DFT results

formula; case; functional; remark; stable charge with the Fermi level at the VBM of Si0.5Ge0.5 [e]; stable charge with the Fermi level at the CBM of Si0.5Ge0.5 [e]
near-interfacial silicon vacancy in a SiO2/Si0.5Ge0.5 heterostructure ((001) orientation, Si0.5Ge0.5 strained in plane to match silicon); 7.9 Å into the Si0.5Ge0.5 from interface 1, at a site bonded to 2 Ge + 2 Si; HISS; "one site in one model; shallow levels aren't counted"; 0.00; -2